At the r2SCAN level, orthorhombic Pt$_2$NiIn intermetallic (Cmcm, #63) shows a ΔH$_f$ of -0.34 eV atom⁻¹.
According to r2SCAN+rVV10, CrThO5 (Pbcn) (no spin) has a ΔH$_f$ of -2.78 eV atom⁻¹.
According to r2SCAN, V2TcCo3Si2 (Pn-3m) has a ΔH$_f$ of -0.46 eV atom⁻¹.
At the r2SCAN+U+rVV10 level, monoclinic iron tantalum oxide FeTaO$_4$ (P2/c, #13) shows a ΔH$_f$ of -2.59 eV atom⁻¹.
At the r2SCAN+rVV10 level, LiTi2Te4 (R-3m) shows a ΔH$_f$ of -0.86 eV atom⁻¹.
According to r2SCAN, tetragonal barium cobalt germanide BaCo$_2$Ge$_2$ (I4/mmm, #139) has a ΔH$_f$ of -0.33 eV atom⁻¹.
At the r2SCAN level, Au2AgGa (P-4m2) shows a ΔH$_f$ of -0.12 eV atom⁻¹.
According to r2SCAN+U+rVV10, monoclinic K$_2$MnBr$_4$Cl$_2$ (C2/m, #12) has a ΔH$_f$ of -1.40 eV atom⁻¹.
At the r2SCAN level, hexagonal Ti$_3$W$_2$B$_4$C$_3$ (P$\bar{6}$m2, #187) shows a ΔH$_f$ of -0.69 eV atom⁻¹.
At the r2SCAN level, tetragonal zinc platinum sulfide ZnPtS$_2$ (P4$_2$/mmc, #131) shows a ΔH$_f$ of -0.67 eV atom⁻¹.
According to r2SCAN+U, CuAuCrO5 (Pbcm) has a ΔH$_f$ of -1.05 eV atom⁻¹.
According to r2SCAN, tetragonal Nd$_4$CuMn$_3$P$_3$O$_4$Te (P4/nmm, #129) has a ΔH$_f$ of -2.11 eV atom⁻¹.
At the r2SCAN+U level, olivine lithium cobalt arsenate shows a ΔH$_f$ of -1.71 eV atom⁻¹.
According to r2SCAN, monoclinic Si$_3$O$_4$ (P2, #3) has a ΔH$_f$ of -2.52 eV atom⁻¹.
According to PBEsol, BaLaTiNbO6 (Fdd2) has a ΔH$_f$ of -3.10 eV atom⁻¹.
According to r2SCAN+rVV10, monoclinic ordered ReBr$_{0.5}$Cl$_{3.5}$ (P2/c, #13) has a ΔH$_f$ of -0.83 eV atom⁻¹.
According to r2SCAN, trigonal ZrTiGe$_2$N$_5$ (P3m1, #156) has a ΔH$_f$ of -0.89 eV atom⁻¹.
According to r2SCAN+rVV10, triclinic MgSiO$_2$(CO$_3$) (P1, #1) has a ΔH$_f$ of -2.51 eV atom⁻¹.
According to r2SCAN, MgCdZnO3 (Pna21) has a ΔH$_f$ of -1.89 eV atom⁻¹.
According to r2SCAN, monoclinic OsSb$_2$O$_6$ (C2/c, #15) has a ΔH$_f$ of -1.32 eV atom⁻¹.
According to r2SCAN, monoclinic Li$_2$MgCdHfO$_5$ (Cm, #8) has a ΔH$_f$ of -2.59 eV atom⁻¹.
According to r2SCAN, orthorhombic bismuth gallium oxide BiGaO$_3$ (Pcca, #54) has a ΔH$_f$ of -1.69 eV atom⁻¹.
According to r2SCAN, tetragonal FeCoAu$_2$ intermetallic (P4/nmm, #129) has a ΔH$_f$ of 0.03 eV atom⁻¹.
At the r2SCAN level, monoclinic calcium tin oxide Ca$_3$SnO$_4$ (P2$_1$/c, #14) shows a ΔH$_f$ of -2.70 eV atom⁻¹.